Calculated properties

Crystal & Symmetry & Case & Theory & Remark & γ_surf [J m⁻²] & measured \\
\hline
Pb2SSe & P4mm & (110) surface, 18.4 Å film & r2SCAN & - & 0.21 & - \\
(001) orthorhombic Pt₂Mo surface & Immm, orthorhombic & 12.4 Å slab & optB88-vdW & doubtful: it includes the strain energy of another functional's geometry & 2.52 & - \\
tetragonal silver indium telluride (AgInTe₂) & I4̄2d, tetragonal & (110) face, 6.8 Å slab & WC & doubtful: it includes the strain energy of another functional's geometry & 0.28 & - \\
tetragonal bismuth oxyselenide (Bi₂O₂Se) & I4/mmm, tetragonal & (100) face, 7.9 Å slab & PBE & - & 0.39 & - \\
(100) tetragonal Ga₂InP₂Sb surface & I4̄m2, tetragonal & 8.2 Å slab & PBEsol & - & 0.63 & - \\
(112̄0) trigonal Sn₂AuPd₂ surface & P3m1, trigonal & 8.9 Å slab & PET-MAD-S 1.6 (machine-learned potential) & - & 0.91 & - \\
(101̄1) rhombohedral AlAg surface & R3̄m, rhombohedral & 5.1 Å slab & LDA & doubtful: it includes the strain energy of another functional's geometry & 1.10 & - \\
In2GaAl2Sb5 & Imm2 & (100) surface, 6.8 Å film & PET-MAD-S 1.6+D3(BJ) (machine-learned potential) & - & 0.68 & - \\
(112̄0) rhombohedral GaInNAs surface & R3m, rhombohedral & 3.6 Å slab & PET-MAD-S 1.6 (machine-learned potential) & - & 0.00 & - \\
(100) tetragonal germanium dioxide surface & - & 17.7 Å slab & PBEsol & - & 1.06 & - \\
(110) orthorhombic NiFe₃B₂ surface & Fmm2, orthorhombic & 5.3 Å slab & PBE & doubtful: it includes the strain energy of another functional's geometry & 2.61 & - \\
alpha-cristobalite SiO2 & P41212 & (100) surface, 7.6 Å film & Vashishta (force field) & - & 0.71 & SiO2 (phase not stated): mean surface energy = 0.2577 J/m² (powder, filler surface in air, sum of dispersion and polar components, gravimetric wetting measurement) \\
(101̄0) rhombohedral Zr₂CN surface & R3̄m, rhombohedral & 4.7 Å slab & PET-OMat-S (machine-learned potential) & - & 2.86 & - \\
TiTaSi4 & F222 & (110) surface, 8.3 Å film & PBEsol & - & 2.71 & - \\
(001) rock-salt manganese(II) oxide surface & - & 8.7 Å slab & optB88-vdW & not the ground state & 0.97 & - \\
(112̄0) hexagonal lithium phosphide surface & - & 6.3 Å slab & PBE & - & 0.77 & - \\
(010) orthorhombic ordered LiTa₀.₅Nb₀.₅O₃ surface & Amm2, orthorhombic & 6.6 Å slab & PBE & doubtful: it includes the strain energy of another functional's geometry & 0.16 & - \\
(100) tetragonal Be₂CaGe₂ surface & P4/nmm, tetragonal & 8.1 Å slab & MACE-MPA-0 (machine-learned potential) & - & 0.80 & - \\
(112̄0) NiAs-type chromium antimonide surface & - & 5.9 Å slab & PBE & doubtful: it includes the strain energy of another functional's geometry & 1.09 & - \\
rock-salt ZrN & Fm-3m & (001) surface, 4.6 Å film & PBE & - & 1.41 & - \\
(100) orthorhombic ZnCd₂Te₃ surface & Imm2, orthorhombic & 6.7 Å slab & r2SCAN+D3(BJ) & doubtful: it includes the strain energy of another functional's geometry & 0.40 & - \\
(0001) Na3As-type sodium antimonide surface & - & 9.5 Å slab & PBEsol & doubtful: it includes the strain energy of another functional's geometry & 0.28 & - \\
(001) orthorhombic Ta₂ZrC₃ surface & Immm, orthorhombic & 4.8 Å slab & vdW-DF-cx & doubtful: it includes the strain energy of another functional's geometry & 4.39 & - \\
tetragonal hafnium oxide (HfO₂) & P4₂/nmc, tetragonal & (100) face, 5.4 Å slab & PET-MAD-S 1.6 (machine-learned potential) & - & 2.05 & - \\